DFT results

* a Si dangling bond (backed by three N) with As in place of the Si near the interface of Si3N4 on the polar faces of GaN, 1.0 Å into the amorphous Si3N4 from interface 2, the N face, (000-1), of GaN against Si3N4: HISS (remark: one site in one model; a metastable level in HSE06; includes a wider rearrangement of the stack; the same calculation in HSE06 missed its lab check) thermodynamic charge transition level ε(-1/-2) referenced to the GaN valence band maximum 3.79 eV
* O-vacancy–2H complex near the interface of a SiO2 overlayer on the polar GaN faces, 2.5 Å into the amorphous SiO2 from interface 1, the Ga face, (0001), of GaN against SiO2: TASK (remark: one site in one model; the passivant doesn't stay bonded at the defect; the defect moves or rebonds away from this site; the same calculation in HSE06 missed its lab check) thermodynamic charge transition level ε(+4/+2) referenced to the GaN valence band maximum 0.60 eV
* near-interface H interstitial at coherently strained Al0.5Ga0.5N on GaN(0001), 6.3 Å into the Al0.5Ga0.5N from interface 1, the Ga face, (0001), of GaN against Al0.5Ga0.5N, bonded to 1 Ga + 1 N at charge +1, bonded to 2 Al + 1 Ga at charge -1: HSE06 hybrid DFT (remark: one site in one model; one charge is only metastable; the H stays a proton, with its electrons on the stack's own atoms; this method missed its lab check) thermodynamic charge transition level ε(+1/0) referenced to the GaN valence band maximum 3.68 eV, CTL (+1/0) depth below the GaN CBM -0.47 eV, thermodynamic charge transition level ε(+1/0) referenced to the Al0.5Ga0.5N valence band maximum 3.91 eV, CTL (+1/0) depth below the Al0.5Ga0.5N CBM 0.24 eV
* N_O substitutional defect near the Al2O3/GaN(0001) interface, 1.1 Å into the amorphous Al2O3 from interface 1, the Ga face, (0001), of GaN against Al2O3, at a site bonded to 2 Al + 1 Ga: r2SCAN meta-GGA (remark: one site in one model; a metastable level in HSE06; the glass itself may hold the carrier; includes a wider rearrangement of the stack; its depth differs with its charge; the same calculation in HSE06 missed its lab check) thermodynamic charge transition level ε(+2/+1) referenced to the GaN valence band maximum 0.30 eV